{"formula": "Br₈KOsTl₂", "sg": "P2/m", "xc": "r²SCAN+rVV10", "nearest neighbours (Os–Br) [Å]": 2.46, "nearest neighbours (Tl–Br) [Å]": 3.02, "nearest neighbours (K–Br) [Å]": 3.36}
{"formula": "double perovskite AgBr₆CrCs₂", "xc": "r²SCAN+U+rVV10", "nearest neighbours (Cr–Br) [Å]": 2.54, "nearest neighbours (Ag–Br) [Å]": 2.80, "nearest neighbours (Cs–Br) [Å]": 3.78}
{"formula": "La5Zn4Ge", "sg": "P4/mmm", "xc": "r²SCAN", "nearest neighbours (La–Ge) [Å]": 3.15, "nearest neighbours (La–Zn) [Å]": 3.23}
{"formula": "V5Al8", "sg": "Cm", "xc": "r²SCAN", "nearest neighbours (V–V) [Å]": 2.56, "nearest neighbours (V–Al) [Å]": 2.59, "nearest neighbours (Al–Al) [Å]": 2.64}
{"formula": "C₁₀H₁₂IN₃O₆S", "sg": "P2₁/m", "xc": "r²SCAN+rVV10", "nearest neighbours (H–O) [Å]": 0.98, "nearest neighbours (H–N) [Å]": 1.01, "nearest neighbours (C–H) [Å]": 1.08, "nearest neighbours (C–O) [Å]": 1.27, "nearest neighbours (C–N) [Å]": 1.32, "nearest neighbours (C–C) [Å]": 1.37}
{"formula": "Al₃MgPd₄", "sg": "P4/mmm", "xc": "r²SCAN", "nearest neighbours (Pd–Al) [Å]": 2.63, "nearest neighbours (Mg–Pd) [Å]": 2.70}
{"formula": "AsAuNaRb", "sg": "P2₁/m", "xc": "r²SCAN+rVV10", "nearest neighbours (Au–As) [Å]": 2.51, "nearest neighbours (Na–As) [Å]": 3.08, "nearest neighbours (Rb–As) [Å]": 3.38}
{"formula": "BiF₆LiNi", "sg": "P4₂nm", "xc": "r²SCAN+U", "nearest neighbours (Ni–F) [Å]": 2.01, "nearest neighbours (Li–F) [Å]": 2.04, "nearest neighbours (Bi–F) [Å]": 2.25}